Calculated properties

Calculations on a cadmium-on-gallium substitution in WCr4Ga (F-43m) (1 in 4) with WC yield a DOS within ~0.4 eV of EF of 0.678 states/eV per atom. With PET-OMat-S (machine-learned potential), we obtain for a neutral Sb vacancy in Ca5Zn2Sb (Fmmm) (32-atom cell, from the pure elements) a formation energy of 2.9 eV. With r²SCAN, we obtain for a tantalum-on-tungsten substitution in Nb4W2RuCu (R-3m) (1 in 8) an a of 4.511 Å, a length of lattice vector c of 22.15 Å, an average of the 8 shortest interatomic distances from the doping site of 2.784 Å and a relative variation of the volume per atom of 0.314 %. Calculations on the (001) surface of alpha-GaBr2 (Pnna) (5.0 Å film) with GGA-PBEsol yield a computed electronic band gap of 3.0 eV. Calculations on an iridium-on-silicon substitution (4-fold site) in BaSi4O9 (P-6c2) (1 in 8) with Hartree-Fock yield a M_tot per cell of 1 Bohr magnetons and a largest local magnetic moment (spin contribution) of 0.749 Bohr magnetons. Calculations on the (010) face of V5Co (Cmmm) (12.2 Å film) with r²SCAN yield a surface energy of 3.1 J/m^2. Calculations on a neutral Ta vacancy (next to 8 W) in Ta4NbW11 (P-4m2) (32-atom cell) with r²SCAN yield a DOS within ~0.4 eV of EF of 0.553 states/eV per atom. With r²SCAN, we obtain for a silver-on-copper substitution in Hf6PdCu (C2/m) (1 in 4) an a of 6.330 Å, a cell parameter along the b axis of 6.328 Å, a length of lattice vector c of 8.558 Å, an average of the 12 shortest interatomic distances from the doping site of 2.999 Å and a relative variation of the volume per atom of 0.818 %.